We ran AK13 on Cd5OTe4 (I-4m2) and found that its hole effective mass (harmonic mean over directions) is 1.292 m_e. We ran r²SCAN on tetragonal Ba5Hf4O13 (I4/mmm) (-1% uniaxial strain along [001]) and found that its volume per atom is 15.0 Å^3/atom. We ran PBEsol on hexagonal GeNiTm (P63/mmc) (on the lattice of TmAuGe) and found that its mean distance to the closest neighbouring atom is 2.738 angstrom and its ⟨dNN⟩ (Ni site, 3-fold coordination) is 2.548 angstrom. When triclinic Ba2Na2O2S4U (P-1) (+4.5% biaxial strain in the (001) plane) is calculated with r²SCAN, the calculated bandgap is 1.50 eV. We ran MS1 on cubic La3MgRu (Pm-3m) and found that its volume per atom is 33.6 Å^3/atom. We ran PBEsol on orthorhombic CrNi6W (Pmm2) (-1% uniaxial strain along [010]) and found that its magnetic moment per atom is 0.00 μB/atom. When Cd2CrAl3O8 (R-3m) (+3.38% shear strain between [11-20] and [0001]) is calculated with PBEsol+U, the magnetic moment per atom is 0.21 μB/atom. We ran r²SCAN on orthorhombic Al6TaV (Cmmm) and found that its average DOS within approximately ±0.4 eV of the Fermi level is 0.198 states/eV per atom and its relative energy vs. P4/mmm ordering is 1.195 meV atom⁻¹.